Crystal & Space group & System & Theory & Formation energy [eV/atom] \\
\hline
La-Pt-Au-Zn compound LaPtAuZn$_2$ & P4/nmm & - & r²SCAN & -0.76 \\
Ag-Au-In-Bi compound AgAu$_2$InBi$_2$ & P$\bar{4}$m2 & - & PET-OMat-S (machine-learned potential) & -0.04 \\
ordered Cs$_{0.5}$Rb$_{0.5}$CN & Pc & 2 + 2 superlattice & r²SCAN & -0.42 \\
Gd1 K1 S1 Se1 & P2/m & - & GGA-PBEsol & -1.84 \\